DFT results

A neutral barium vacancy (VBa) in BaMg2S3 (Immm) (30 atoms per supercell, pure elements as reference) was studied in vdW-DF2 (remark: doubtful), where its formation energy equals 6.59 eV.
Within r²SCAN, neutral antisite aluminum on the rhodium sublattice (AlRh) in BaRhAl6 (P4/mmm) (32 atoms per supercell, pure elements as reference) (remark: doubtful) is found to have a formation energy of 2.17 eV.
Within WC, a neutral Ta vacancy in TaPt2 (Immm) (27-atom cell, Ta-rich) (remark: doubtful: it includes the strain energy of another functional's geometry) is found to have a formation energy of 3.97 eV.
A neutral yttrium vacancy (VY) in YCu2Ga2 (I4/mmm) (25 atoms per supercell, pure elements as reference) was studied in GGA-PBEsol, where its formation energy equals 4.37 eV.
Within HSE, neutral antisite vanadium on the iron sublattice in V2MoFe (P4/mmm) (32 atoms per supercell, pure elements as reference) (remark: doubtful: it includes the strain energy of another functional's geometry) is found to have a formation energy of -1.13 eV.
Within PET-OMat-S (machine-learned potential), a neutral hydrogen interstitial (H(i)) in Au3InSnBi (R3) (24 atoms per supercell, pure elements as reference) is found to have a formation energy of 0.64 eV.
A neutral iron vacancy (VFe) (site 2 of 2) in HfFe6Zn6 (C2/m) (26 atoms per supercell, pure elements as reference) was studied in r2SCAN+rVV10 (remark: doubtful: it includes the strain energy of another functional's geometry), where its formation energy equals 1.38 eV.
A neutral bromine vacancy (VBr) in BaCa2Br6 (P-31m) (27 atoms per supercell, pure elements as reference) was studied in MACE-MPA-0 (machine-learned potential), where its formation energy equals 3.31 eV.
Neutral antisite gallium on the aluminum sublattice (GaAl) (site 3 of 3) in InGa3Al3N7 (R3m) (42 atoms per supercell, pure elements as reference) was studied in r²SCAN, where its formation energy equals 1.83 eV.
Within TM, a neutral antimony vacancy (VSb) in a sheet of GaAl3N3Sb (32 atoms per supercell, pure elements as reference) (remark: doubtful: it includes the strain energy of another functional's geometry) is found to have a formation energy of 0.59 eV.
A neutral H interstitial in VSi2 (I4/mmm) (27-atom cell, V-rich) was studied in GGA-PBEsol, where its formation energy equals 0.24 eV.
Within optB88-vdW, a neutral native gallium interstitial (Ga(i)) in SrAuZn2Ga (I4mm) (25 atoms per supercell, pure elements as reference) (remark: doubtful: it includes the strain energy of another functional's geometry) is found to have a formation energy of 1.64 eV.
Within AM05, a neutral Ge vacancy (site 1 of 3) in Ca2Pt3PdGe4 (P-4m2) (30-atom cell, from the pure elements) (remark: doubtful: it includes the strain energy of another functional's geometry) is found to have a formation energy of 1.57 eV.
Within GGA-PBEsol, a neutral native oxygen interstitial (O(i)) in Hf3GeO8 (P2/m) (24 atoms per supercell, pure elements as reference) is found to have a formation energy of 1.12 eV.
Within GGA-PBEsol, a neutral germanium vacancy (VGe) (site 1 of 2) in Ge4HfSnO8 (P2/m) (42 atoms per supercell, pure elements as reference) is found to have a formation energy of 1.89 eV.
A neutral La vacancy (next to 5 As and 1 Bi) in La5As4Bi (I4/mmm) (30-atom cell, from the pure elements) was studied in r²SCAN, where its formation energy equals 6.08 eV.
Neutral antisite zirconium on the tin sublattice (ZrSn) in Zr5AlSn2 (C2/c) (32 atoms per supercell, pure elements as reference) was studied in r²SCAN, where its formation energy equals 2.36 eV.
Within MS2, neutral antisite osmium on the hafnium sublattice (OsHf) in HfOsP (P31m) (27 atoms per supercell, pure elements as reference) (remark: doubtful: it includes the strain energy of another functional's geometry) is found to have a formation energy of 3.35 eV.
Neutral antisite selenium on the tellurium sublattice (SeTe) (site 5 of 6) in MgZn7Se2Te6 (P1) (32 atoms per supercell, pure elements as reference) was studied in GGA-PBEsol, where its formation energy equals -0.69 eV.
A neutral Si-on-Cu antisite in ZrTiCu2Si4 (P4mm) (32-atom cell, from the pure elements) was studied in DFT-LDA (remark: doubtful: it includes the strain energy of another functional's geometry), where its formation energy equals -0.10 eV.
Within GGA-PBEsol, a neutral indium vacancy (VIn) (site 3 of 4) in In2GaAlSb4 (Pm) (32 atoms per supercell, pure elements as reference) is found to have a formation energy of 2.09 eV.
A neutral silicon vacancy (VSi) in Zr2MoSi2 (P4/mbm) (30 atoms per supercell, pure elements as reference) was studied in MS-PBEl (remark: doubtful: it includes the strain energy of another functional's geometry), where its formation energy equals 3.42 eV.
A neutral oxygen vacancy (Vac(O)) (next to 1 Ta and 2 V) in VTaO4 (P2/c) (24 atoms per supercell, pure elements as reference) was studied in GGA-PBEsol, where its formation energy equals 5.85 eV.
A neutral boron vacancy (VB) (site 2 of 2) in huntite-type LaFe3B4O12 (40 atoms per supercell, pure elements as reference) was studied in r²SCAN (remark: not the ground state; doubtful), where its formation energy equals 8.32 eV.